First-principles data

| Compound | Symmetry | System | Theory | Remark | Formation energy [eV] |
|---|---|---|---|---|---|
| BaMgSiS<sub>4</sub> | P2<sub>1</sub>/m | S<sub>i</sub>[0], 28-atom cell, chemical potentials of the pure elements | PBEsol | - | 0.36 |
| SrZrCu<sub>10</sub> | Pmmm | H<sub>i</sub>[0], 24-atom cell, chemical potentials of the pure elements | PET-OMAD-S (machine-learned potential) | - | -0.38 |
| Hf<sub>3</sub>ZrNb<sub>2</sub>N<sub>6</sub> | P-6m2 | V<sub>N</sub>[0] (next to 3 Hf and 3 Nb), 48-atom cell, chemical potentials of the pure elements | MS-PBEl | doubtful: it includes the strain energy of another functional's geometry | 2.72 |
| ordered PbS<sub>0.25</sub>Se<sub>0.75</sub> | Imm2 | V<sub>Se</sub>[0] (site 1 of 2), 32-atom cell, chemical potentials of the pure elements | LDA | doubtful: it includes the strain energy of another functional's geometry | 2.37 |
| MnPt4PdAs | P4/mmm | neutral Pd interstitial, 28-atom cell, from the pure elements | r²SCAN | - | 1.73 |
| Rh<sub>3</sub>Cu<sub>5</sub> | R-3m | Rh<sub>Cu</sub>[0] (site 2 of 3), 32-atom supercell, Cu-rich conditions | SevenNet-l3i5 (machine-learned potential) | - | -0.04 |
| Cd6SSeTe4 | P3m1, no. 156 | neutral point defect V_Te (site 1 of 4), 36-atom cell, chemical potentials of the pure elements | LDA | doubtful: it includes the strain energy of another functional's geometry | 2.94 |
| Ga3Al3P4Sb2 | Cm | neutral Ga interstitial, 36-atom cell, from the pure elements | PET-OMat-S (machine-learned potential) | - | 2.25 |
| RbGaF3 | P1 | neutral Cu interstitial, 30-atom cell, from the pure elements | r²SCAN | doubtful: two programs disagree under PBEsol | 2.57 |
| CsAgO | I4/mmm | Cu<sub>i</sub>[0], 36-atom cell, chemical potentials of the pure elements | PBEsol | - | 1.18 |
| Cr<sub>4</sub>BiSe<sub>8</sub> | R-3m | V<sub>Cr</sub>[0] (site 1 of 2), 26-atom cell, chemical potentials of the pure elements | PBEsol | - | 0.16 |
| TiNbMo<sub>6</sub> | P4/mmm | Ti<sub>Nb</sub>[0], 32-atom cell, chemical potentials of the pure elements | r²SCAN | - | -0.07 |